Calculated properties

| Compound | Symmetry | System | Theory | Remark | Result |
|---|---|---|---|---|---|
| bare monoclinic HfO2(001) | - | surface O atom (bonded to 2 Hf, and to Mo of the adsorbate; 0.5 Å above the adsorbate-free surface's top heavy atom) beside reacted MoF6 (split into F4Mo (on Hf and O) and 2 × F (on Hf)), coverage 0.95 per nm² | r2SCAN ΔSCF on r2SCAN+rVV10 geometries | its lab check passed, but had no case like this; the surface is metastable, as it has a lower form; other products may be lower; less sure, as electrons probably drifted into a level that the hole pulls down | core-level O 1s binding energy (from the vacuum level of the adsorbate-free surface, calibrated to one measured line) 537.91 eV; core-level O 1s binding-energy shift (relative to the substrate's own line) 1.86 eV; final-state (screening) part of the O 1s shift (relative to the substrate's own line) -0.10 eV |
| the reaction C2* → 2 C* on Al/Co-terminated CoAl(110) precovered with 6.6 AlCl per nm² | - | 0.91 nm² cell | harmonic transition-state theory on RPBE//rev-vdW-DF2 | - | log10 of the forward rate constant in s⁻¹ (200 °C) -13.4; log10 of the forward rate constant in s⁻¹ (300 °C) -8.9; log10 of the forward rate constant in s⁻¹ (400 °C) -5.6; log10 of the backward rate constant in s⁻¹ (300 °C, per site at unit coverages) -7.6 |
| layered hexagonal (held flat) Al0.75Sc0.25N with Ca on 2.08% of the cation sites and Si on 2.08% of the cation sites | - | stress-free, one quasi-random Al34Sc12SiCaN48 cell | r2SCAN+rVV10 | not checked against measurements | lattice constant a 3.407 Å; lattice constant c 4.254 Å |
| a-GaZnO (Ga:Zn = 1:2) | - | O atom (bonded to 1 Ga and 3 Zn; 3.04 Å from the defect) at an O vacancy holding two H (charge 0; as two H on metals; the missing O was bonded to 2 Ga and 1 Zn; nearest metals Zn at 1.7 Å, Ga at 2.3 Å, Ga at 2.3 Å, Zn at 3.4 Å and Ga at 3.4 Å) | DFT (r2SCAN) | not checked against measurements; a learned potential made the glass; with the core hole its sign may differ | initial-state O 1s binding-energy shift (relative to its element's mean in the defect-free film) 0.49 eV; initial-state O 1s binding-energy shift (relative to the same atom without the defect) -0.18 eV |
| bixbyite In2O3 | Ia-3 | Ag on In's site, on the In site with 6 O neighbours at a mean 2.19 Å, net spin 1 μB at charge +1 and 0 μB at charge 0, in a metastable form at charge +1 | r2SCAN + one-dimensional multiphonon theory with HSE06 coupling | other routes probably dominate; depends on where the coupling is taken; such values missed their lab check badly, and real capture can be far faster | direct multiphonon capture cross-section at 300 K (electron capture at charge +1) 4.8e-18 cm² |
| HBr-mediated Cd–Te bond scission in the CdTe model cluster Cd(OH)(H2O)2-TeH in water | - | via initial addition of the incoming ligand to the metal, 1 M etchant as a preformed complex, 3 added explicit waters | B3LYP-D4/C-PCM | this method missed its lab check; the metal has fewer neighbors than in many solids, so may react far more easily than its film; the metal may hold too few waters; ωB97M-V's barriers on metals are below measured ones | Gibbs energy rise at 25 °C (between the two points that set ωB97M-V's barrier) 63.1 kJ/mol |
| low-density a-InGaZnO4 model with ρ = 5.24 g·cm⁻³ | - | Zn atom (bonded to 4 O and 1 H; to 4 O without the defect; 1.94 Å from the defect) at an O vacancy with one H 3.1 Å away (charge -1; as H on metal; the missing O was bonded to 1 In, 2 Ga and 1 Zn; the metals nearest to the vacant site are Zn at 1.6 Å, In at 2.0 Å, Ga at 2.3 Å, In at 3.2 Å and Ga at 3.4 Å) | DFT (r2SCAN) | such values missed their lab check; a learned potential made the glass; it may ionize in a larger cell; metals trap two of the electrons, and in HSE06 such forms are almost never as stable as charge +1 | quadrupole coupling C_Q of ⁶⁷Zn 39.3 MHz; field-gradient asymmetry η 0.14 |
| reaction 6 [AlH(CH3)2]2(g) + 1/2 [ScBr3]2(g) → Al3Sc(s) + 6 Al(CH3)3(g) + 3 Al(CH3)2Br(g) + 6 H2(g) | - | - | r2SCAN+rVV10//rev-vdW-DF2 | this method missed its lab check, putting depositions too far uphill | electronic reaction energy 4.41 eV; reaction free energy with each gas at 1 bar (200 °C) -1.77 eV; reaction free energy with each gas at 1 bar (300 °C) -2.95 eV; reaction free energy with each gas at 1 bar (400 °C) -4.13 eV |
| Mg-Si co-doped h-BN-like Al0.75Sc0.25N (8.33% Mg, 8.33% Si of cation sites), constrained to be planar | - | stress-free, Al28Sc12Si4Mg4N48 SQS supercell, one configuration | HSE06 on r2SCAN+rVV10 geometries | not checked against measurements | energy relative to the wurtzite phase 120.7 meV per formula unit |
| Pca2₁ Hf0.5Zr0.5O2 with Y on 12.5% and Mo on 6.25% of the cation sites | - | stress-free, Hf13Zr13Y4Mo2O64 SQS supercell, one configuration | r2SCAN+rVV10 | - | density 7.708 g/cm³; effective polar phonon frequency 293 cm-1 |
| SiH2Cl2* dissociation into SiHCl2* and H* on Si-terminated TaSi2(10-12) with 6.5 preadsorbed I atoms per nm² | - | surface cell area 1.53 nm² | RPBE//rev-vdW-DF2 | the surface itself rearranges; an adsorbed state may be short-lived; it may split as it lands; the barrier may be too high, as the path starts above the reactants' lowest state; the layer rearranges into a higher form than its reference, and a lower one may exist; the search may have missed a lower arrangement of the layer; the reactant is unbound in this method, so this means little | activation barrier from the adsorbed reactant 3.84 eV |
| BiSbTe3 | No. 10 | rhenium replacing bismuth, atomically ordered alloy | hybrid DFT (HSE06) | this method missed its lab check | highest stable charge 1 e; lowest stable charge 0.00 e |
| Cr/β-Si3N4(0001) (single adatom, clean surface) | - | - | r2SCAN+rVV10 | this method missed its lab check on metal adatoms; the adatom is metastable, as it's lower once it enters or rearranges the surface; it lies within the top layers, so is no ordinary adatom; functionals disagree on its spin; the surface is metastable, as it has a lower form | adsorption energy from the free atom (negative if bound) -4.044 eV |
| CH3 adsorbate on a CoSi(100) slab with Co/Si termination and 1.9 preadsorbed C5H5 per nm² | - | surface cell area 1.56 nm² | RPBE//rev-vdW-DF2 | the same calculation in rev-vdW-DF2 missed its lab check on clean surfaces | adsorption energy (negative if bound) -1.64 eV |
| water attack on SiH(OH)2-H with Si–H bond rupture in aqueous media | - | +3 explicit H2O, pure H2O, associative | ωB97M-V/C-PCM//B3LYP-D4 | this method missed its lab check | Gibbs energy barrier at 25 °C (largest rise from the reactants or any minimum reached first) 106.4 kJ/mol; log10 of the Eyring rate per bond in s⁻¹ (25 °C, in pure water) -5.8 |
| gaseous CoCl2(py) | - | name: dichloro(pyridine)cobalt | G0W0@ωB97X-D3(BJ)//ωB97X-D3(BJ) | not checked against measurements | binding energy of occupied level 13 (counted from the highest, with levels of like energy grouped) 11.7 eV; binding energy of occupied level 14 (counted from the highest, with levels of like energy grouped) 11.8 eV; binding energy of occupied level 15 (counted from the highest, with levels of like energy grouped) 11.8 eV; binding energy of occupied level 16 (counted from the highest, with levels of like energy grouped) 12.3 eV; binding energy of occupied level 17 (counted from the highest, with levels of like energy grouped) 12.3 eV; binding energy of occupied level 18 (counted from the highest, with levels of like energy grouped) 12.9 eV |
| pre-reaction complex of the gas-phase protolysis RhCl(PF3)2 + (CH3)3CNH2 → Rh((CH3)3CNH)(PF3)2 + HCl | - | singlet state | PW6B95-D3(BJ)//ωB97X-D3(BJ) | not checked against measurements | enthalpy at 298 K relative to the separated reactants -164.6 kJ/mol |
| overlayer of Al2O3 on (001)-oriented In0.5Ga0.5As terminated by arsenic atoms | - | As atom (bonded to 1 Ga at 2.42 Å, 2 Al at 2.45 to 2.63 Å and 1 In at 2.63 Å; 3.7 Å from the defect's centre; 1.0 Å into the In0.5Ga0.5As from the interface) at a regular As-As bond with added F (charge -1; 0.2 Å into the In0.5Ga0.5As from the interface) in a stack | PBEsol ΔSCF on HSE06 geometries | atoms' shifts narrowly missed their lab check; one small model of the interface; the alloy is an ordered stand-in; the passivant doesn't stay bonded at the defect | core-level As 3d binding-energy shift (relative to the same atom without the defect) -0.67 eV; initial-state part of the As 3d shift (relative to the same atom without the defect) -0.73 eV; final-state (screening) part of the As 3d shift (relative to the same atom without the defect) 0.06 eV |
| W(110)-(2×1)-O (0.5 ML, threefold hollow sites) after adsorption of 7.1 Cl atoms/nm² | - | removal of one surface atom as WO2Cl2(g), 1.13 nm² surface cell | rev-vdW-DF2//r2SCAN+rVV10 | not checked against measurements; a rebuilt layer, which a real surface needn't reach; an upper bound | removal energy (at the easiest site found, with any ligands taken from the surface) 3.53 eV |
| a-InGaO (In:Ga = 1:5) | - | Ga atom (bonded to 4 O at 1.79 to 1.92 Å), defect-free, melt-quenched sample 5 | DFT (r2SCAN) | such values missed their lab check; a learned potential made the glass | quadrupole coupling C_Q of ⁷¹Ga 23.6 MHz; field-gradient asymmetry η 0.54 |
| fragmentation of cyclo[CH(SiH3)CHCHCHCH] into Cp and SiH3 (all species adsorbed) on the (210) plane of HfSi (Si termination, axes ordered b < c < a) | - | - | optB88-vdW//rev-vdW-DF2 | not checked against measurements | reaction energy (each species adsorbed separately) -0.63 eV |
| TiSi2 | Cmcm | C migration by the interstitial mechanism, at the highest saddle for diffusion in three dimensions, C next to 3 Si and 2 Ti | DFT (r2SCAN) | - | vibrational energy ħω of C in the fixed host (lower of two modes across the path) 46 meV; vibrational energy ħω of C in the fixed host (higher of two modes across the path) 98 meV |
| AlN(10-10) with every surface Al capped by one OH and every surface N by one H | - | reaction O-H* + ZnEt2 → O-ZnEt* + C2H6 (first ligand exchange), 0.93 nm² supercell | r2SCAN+rVV10 | this method missed its lab check on barriers | activation barrier (from the adsorbed state) 0.73 eV; transition-state energy (relative to the separated reactants) -0.26 eV; reverse barrier (from the adsorbed products) 1.53 eV; overall barrier (largest rise from any state to a later one, desorption included) 0.73 eV |
| Re ad-cluster of 2 atoms on Mo(110) | - | lowest-energy structure found, unreacted with the surface | r2SCAN+rVV10 | this method missed its lab check | binding energy per atom against isolated adatoms (positive if bound) 0.06 eV; energy to detach one atom as an isolated adatom 0.12 eV; energy per atom relative to the bulk metal 1.39 eV; binding energy per atom against free atoms (positive if bound) 6.57 eV |